Simulation summary

We ran vdW-DF2 on CO on an initially clean (100) surface of TaC (molecularly adsorbed at 0.78 per nm²) and found that its minimum C-Ta distance between adsorbate C and surface Ta is 2.20 angstrom.